compound	symmetry	case	functional	remark	result
Al4Fe5Cr	#123	-	MACE-MPA-0 (machine-learned potential)	-	shear modulus (Hill average) 94.44 GPa; Young's modulus (Hill average) 231.6 GPa; elastic constant C11 216.8 GPa; elastic constant C12 103.9 GPa; elastic constant C13 104.8 GPa; elastic constant C33 207.8 GPa
Ga4SeS3	C2/m	C2/m order with 50% unlike pairs	MACE-MPA-0+D3(BJ) (machine-learned potential)	-	shear modulus (Hill average) 22.66 GPa; Young's modulus (Hill average) 56.56 GPa; highest zone-centre vibration of the computed cell 342.5 cm⁻¹; energy relative to the Cm order -3.260 meV/atom; Poisson's ratio (Hill average) 0.248
Co3Cd2	P4/mmm	-	DFT-r2SCAN	doubtful	spin polarisation near the Fermi level -43.75 %
AlNaCs2I6	#164	-	PET-OMat-S (machine-learned potential)	-	bulk modulus 6 GPa
ScB2C	#51	-	DFT-HSE06	-	density of states within about 0.2 eV of the Fermi level 0.211 states/eV per atom
LiPd2	Fd-3m	-	DFT-PBEsol	-	volume 16.2 Å³ per atom
stannite Cu2CdSnS4	I-42m	+0.5% uniaxial strain along [110]	SOGGA	-	volume 20.5 Å³ per atom
Ga2AuRh4Fe	#123	(001) plane strained biaxially by +3%	DFT-r2SCAN	-	density of states within about 0.2 eV of the Fermi level 0.491 states/eV per atom; spin polarisation near the Fermi level -40.49 %; largest spin moment on one atom 3.428 μB; orbital moment of the most magnetic element 0.056 μB